[rev-vdW-DF2] GaF3 on clean Cu(111), molecularly adsorbed at 1.14 per nm²: minimum Ga-Cu distance between adsorbate Ga and surface Cu = 2.38 Å